Ca2LaN2 (11-20) (space group R-3m) (film thickness 5.5 Å) was studied in HSE06 hybrid DFT, where its WF equals 2.22 eV.